Calculated properties

When interstitial H near the interface of Al2O3 on As-terminated In0.5Ga0.5As(001) (within the In0.5Ga0.5As layer, 1.3 Å from In0.5Ga0.5As–Al2O3 interface 2 at that layer's lower (001) face, As termination, bonding to 1 As at net charge +1 and 1 As at -1) is calculated with HSE06 (remark: one site in one model; one charge is only metastable; not converged with the cell's size; a charge may be bound only by the small cell; this method missed its lab check; includes rebonding), the vertical level above valence band of In0.5Ga0.5As (charge 0 to -1) is 0.97 eV, the relaxation energy after the vertical transition (charge 0 to -1) is 0.37 eV, the vertical level above valence band of In0.5Ga0.5As (charge -1 to 0) is 0.19 eV, the relaxation energy after the vertical transition (charge -1 to 0) is 0.40 eV and the mass-weighted displacement ΔQ between the charge states (0/-1) is 8.1 amu^½ Å.